formula  system  functional  remark  0 K thermochemical threshold energy [eV]
gas-phase dissociative ionization e⁻ + BMe2(NEtMe) → BMe(NEtMe)⁺ + CH3 + 2 e⁻  -  B2GP-PLYP-D3(BJ)//ωB97X-D3(BJ)  not checked against measurements  9.72
polar dissociation of an isolated FeI2(CO) molecule to FeI(CO)⁺ and I⁻ by electron impact  -  CCSD(T)//ωB97X-D3(BJ)  not checked against measurements  7.35
ionizing collision of an electron with a free SeS2 molecule producing SeS + S⁺ + 2e  -  ωB97M-V//ωB97X-D3(BJ)  not checked against measurements; spin-contaminated  12.67
ionizing collision of an electron with a free PtF3 molecule producing PtF2 + F⁺ + 2e  -  PBE0-D3(BJ)//ωB97X-D3(BJ)  not checked against measurements  19.69
e + TaH2F3 → H + TaHF3+ + 2e (dissociative ionization, gas phase)  -  PBE0-D3(BJ)//ωB97X-D3(BJ)  not checked against measurements  10.37
gas-phase dissociative electron attachment e⁻ + AsH2(NMe2) → AsH(NMe2)⁻ + H  -  CCSD(T)//ωB97X-D3(BJ)  not checked against measurements  1.90
electron-attachment-induced cleavage of vapor-phase NBr3 into neutral NBr2 and the atomic bromine anion  -  B2GP-PLYP-D3(BJ)//ωB97X-D3(BJ)  not checked against measurements  -2.06
gas-phase ion-pair formation e⁻ + InMeBr2 → InMeBr⁺ + Br⁻ + e⁻  -  B2GP-PLYP-D3(BJ)//ωB97X-D3(BJ)  not checked against measurements  6.98
gas-phase dissociative electron attachment e⁻ + iPrCp → C8H10 (SMILES CC(C)C1=CC=C[C]1) + H⁻  parent molecule: isopropylcyclopentadienyl radical  PBE0-D3(BJ)//ωB97X-D3(BJ)  not checked against measurements  4.15
gas-phase dissociative electron attachment e⁻ + ZnF(acac) → ZnF + acac⁻  acac: acetylacetonato  B2GP-PLYP-D3(BJ)//ωB97X-D3(BJ)  not checked against measurements  1.38
e + RuHCl2 → Cl + RuHCl+ + 2e (dissociative ionization, gas phase)  -  PBE0-D3(BJ)//ωB97X-D3(BJ)  not checked against measurements  12.32
gas-phase dissociative electron attachment e⁻ + GaMe(SH) → GaMe + SH⁻  -  PBE0-D3(BJ)//ωB97X-D3(BJ)  not checked against measurements  -0.05
gas-phase dissociative electron attachment e⁻ + ZrCp2Me → ZrCpMe⁻ + Cp  -  r2SCAN-D4//ωB97X-D3(BJ)  not checked against measurements; a ground state's spin is unsure  3.87
gas-phase dissociative electron attachment e⁻ + ZrCpF3 → ZrF3⁻ + Cp  -  ωB97M-V//ωB97X-D3(BJ)  not checked against measurements  3.18
ionizing collision of an electron with a free HfHCl molecule producing HfH + Cl⁺ + 2e  -  r2SCAN-D4//ωB97X-D3(BJ)  not checked against measurements  18.35
gas-phase dissociative electron attachment e⁻ + ScCl2(SMe) → ScCl2⁻ + SMe  -  PBE0-D3(BJ)//ωB97X-D3(BJ)  not checked against measurements  2.24